compound, symmetry, system, measured, method, remark, result
Mg2In2O3Te2, P-3m1, -, -, r²SCAN+D3(BJ), -, crystallographic density D_x 5.905 g/cc; mean nearest-neighbour distance 2.281 Å; cell length a 3.100 Å; c 19.65 Å; mean first-shell distance at the O site 2.098 Å
LiCuCl3, Cmc21, -, -, r²SCAN+D3(BJ), -, crystallographic density D_x 2.983 g/cc; mean nearest-neighbour distance 2.280 Å; cell length a 3.922 Å; lattice constant b 17.07 Å; c 5.883 Å; mean Cu-site bond distance (CN = 4) 2.263 Å
Na₃NbS₂Se₂, Cmm2, -, -, PBEsol, -, crystallographic density D_x 1.872 g/cc; mean nearest-neighbour distance 2.509 Å; cell length a 9.622 Å; lattice constant b 10.13 Å; c 6.987 Å; mean Na-site bond distance (CN = 4) 2.873 Å
Ba₃RuFe₂S₉, P-3m1, -, -, PBEsol, -, crystallographic density D_x 4.992 g/cc; mean nearest-neighbour distance 2.516 Å; cell length a 6.588 Å; c 8.083 Å; mean S-site bond distance (CN = 2) 2.331 Å
VTe₂, P-6m2, -, -, r²SCAN+rVV10, -, crystallographic density D_x 6.250 g/cc; mean nearest-neighbour distance 2.712 Å; cell length a 3.609 Å; c 21.64 Å; mean V-site bond distance (CN = 6) 2.712 Å
ordered Hf₀.₅Zr₀.₅SnSe₄, P3m1, -, -, r²SCAN+rVV10, -, crystallographic density D_x 6.074 g/cc; mean nearest-neighbour distance 2.697 Å; cell length a 3.799 Å; c 24.91 Å; mean Zr-site bond distance (CN = 6) 2.695 Å
NiMnO₂F₂, Cmmm, -, -, r²SCAN+rVV10, not the ground state, crystallographic density D_x 4.954 g/cc; mean nearest-neighbour distance 1.896 Å; cell length a 6.011 Å; lattice constant b 6.869 Å; c 2.981 Å; mean Ni-site bond distance (CN = 6) 1.968 Å
Rh₄NiAg₅, P3m1, -, -, r2SCAN, -, crystallographic density D_x 11.05 g/cc; mean nearest-neighbour distance 2.675 Å; cell length a 2.753 Å; c 23.11 Å; mean Ag-site bond distance (CN = 12) 2.818 Å
ZrPd₂Sb, P6₃/mmc, -, -, r2SCAN, -, crystallographic density D_x 9.458 g/cc; mean nearest-neighbour distance 2.750 Å; cell length a 4.450 Å; c 8.720 Å; mean Pd-site bond distance (CN = 11) 2.880 Å
K3SbBr6, Fm-3m, -, -, r2SCAN, -, crystallographic density D_x 2.972 g/cc; mean nearest-neighbour distance 3.084 Å; cell length a 11.71 Å; mean first-shell distance at the K site 3.928 Å
Cr2RuPt, Pmmm, -, -, r2SCAN, -, crystallographic density D_x 12.86 g/cc; mean nearest-neighbour distance 2.623 Å; cell length a 3.669 Å; lattice constant b 3.751 Å; c 3.756 Å; mean Cr-site bond distance (CN = 12) 2.634 Å
TiMo5NiPt, Pmm2, -, -, r2SCAN, -, crystallographic density D_x 10.82 g/cc; mean nearest-neighbour distance 2.494 Å; cell length a 4.923 Å; lattice constant b 4.942 Å; c 4.930 Å; mean Mo-site bond distance (CN = 14) 2.867 Å
ordered CsMg₀.₅Cd₀.₅AgS₂, C222, -, -, HSE06, -, crystallographic density D_x 4.285 g/cc; mean nearest-neighbour distance 2.650 Å; cell length a 6.395 Å; lattice constant b 14.40 Å; c 6.282 Å; mean Cd-site bond distance (CN = 4) 2.579 Å
Zr₃Sc₃Rh₄In₆, Amm2, -, -, r2SCAN, -, crystallographic density D_x 7.850 g/cc; mean nearest-neighbour distance 2.826 Å; cell length a 6.667 Å; lattice constant b 12.88 Å; c 7.435 Å; mean Zr-site bond distance (CN = 12) 3.056 Å
Ag2YAsO4, P2/m, -, -, r2SCAN, -, crystallographic density D_x 6.732 g/cc; mean nearest-neighbour distance 2.258 Å; cell length a 5.765 Å; lattice constant b 3.333 Å; c 6.185 Å; β angle of the conventional unit cell 113.0 degrees
Ba3GeBr2, Immm, -, -, r2SCAN, -, crystallographic density D_x 4.515 g/cc; mean nearest-neighbour distance 3.308 Å; cell length a 4.862 Å; lattice constant b 6.706 Å; c 14.54 Å; mean Ge-site bond distance (CN = 6) 3.287 Å
Pb2ZnWO6, I4/m, -, -, r2SCAN, -, crystallographic density D_x 9.839 g/cc; mean nearest-neighbour distance 2.085 Å; cell length a 5.616 Å; c 8.130 Å; mean Pb-site bond distance (CN = 12) 2.839 Å
Sc₃Au₂Ag, P4/mmm, -, -, r2SCAN, -, crystallographic density D_x 8.988 g/cc; mean nearest-neighbour distance 2.930 Å; cell length a 3.405 Å; c 10.15 Å; mean Au-site bond distance (CN = 8) 2.930 Å
ordered Sr₃Al₀.₅In₀.₅O, Fm-3m, -1.5% biaxial strain in the (001) plane, -, r2SCAN, -, crystallographic density D_x 4.195 g/cc; mean nearest-neighbour distance 2.786 Å; d_min(O–first shell) 2.556 Å; maximum first-shell bond length around oxygen 2.649 Å; out-of-plane strain ε_⊥ for the (001) orientation 2.096 %
Au₅In₂Bi₂, P-3m1, -, -, PBEsol, -, crystallographic density D_x 13.34 g/cc; mean nearest-neighbour distance 2.830 Å; cell length a 4.256 Å; c 12.96 Å; mean Bi-site bond distance (CN = 6) 2.935 Å
Cs₃PO₂S₂, Imm2, -, -, PBEsol, -, crystallographic density D_x 3.696 g/cc; mean nearest-neighbour distance 2.280 Å; cell length a 6.694 Å; lattice constant b 10.20 Å; c 6.922 Å; mean P-site bond distance (CN = 2) 1.546 Å
CSe₂, P4₂/mnm, -, -, HSE06+D3, -, crystallographic density D_x 2.650 g/cc; mean nearest-neighbour distance 1.686 Å; cell length a 5.769 Å; c 6.401 Å; mean first-shell distance at the Se site 1.686 Å
GeSe₂, R-3m, -, GeSe2 (amorphous): density 4.16 g/cm³ (293 K), r²SCAN+D3(BJ), -, crystallographic density D_x 5.477 g/cc; mean nearest-neighbour distance 2.553 Å; cell length a 3.587 Å; c 18.82 Å; mean Ge-site bond distance (CN = 6) 2.553 Å
SrCoCdGa₂, P4/mmm, -, -, r2SCAN, -, crystallographic density D_x 6.239 g/cc; mean nearest-neighbour distance 2.533 Å; cell length a 4.607 Å; c 4.996 Å; mean Cd-site bond distance (CN = 2) 2.498 Å
Sc₃Sb₂Bi, P6₃/mmc, -, -, r2SCAN, -, crystallographic density D_x 6.198 g/cc; mean nearest-neighbour distance 2.954 Å; cell length a 4.196 Å; c 20.64 Å; mean Sb-site bond distance (CN = 6) 2.945 Å
ordered NaSn₁.₅Ge₀.₅Te₃, C2/m, -, -, r2SCAN, -, crystallographic density D_x 5.706 g/cc; mean nearest-neighbour distance 3.056 Å; cell length a 19.24 Å; lattice constant b 4.317 Å; c 8.966 Å; β angle of the conventional unit cell 104.2 degrees
MnCo₂Tl₃, P4/mmm, -, -, PBEsol, -, crystallographic density D_x 13.17 g/cc; mean nearest-neighbour distance 2.759 Å; cell length a 3.161 Å; c 9.921 Å; mean first-shell distance at the Tl site 2.932 Å
Hf₅Pd₂, I4/mmm, -, -, r2SCAN, -, crystallographic density D_x 13.12 g/cc; mean nearest-neighbour distance 2.891 Å; cell length a 3.317 Å; c 25.43 Å; mean first-shell distance at the Hf site 3.198 Å
SrB₂S₄, Cccm, -, -, r2SCAN, -, crystallographic density D_x 2.872 g/cc; mean nearest-neighbour distance 2.094 Å; cell length a 5.199 Å; lattice constant b 10.27 Å; c 10.29 Å; shortest interatomic distance involving Sr 3.088 Å
3R-WS2, R3m, -, "density 7.73 g/cm³ (3R), a = 3.16, c = 18.45 Å (3R)", r²SCAN+rVV10, -, crystallographic density D_x 7.569 g/cc; mean nearest-neighbour distance 2.409 Å; cell length a 3.175 Å; c 18.69 Å; shortest interatomic distance involving W 2.408 Å
ordered CdS₀.₅Se₀.₅, Pmmn, -, -, HSE06, -, crystallographic density D_x 6.439 g/cc; mean nearest-neighbour distance 2.744 Å
In2Mg2O5, P-3m1, -, -, r²SCAN+rVV10, -, crystallographic density D_x 5.655 g/cc; mean nearest-neighbour distance 2.113 Å; cell length a 3.199 Å; c 11.87 Å; mean Mg-site bond distance (CN = 6) 2.178 Å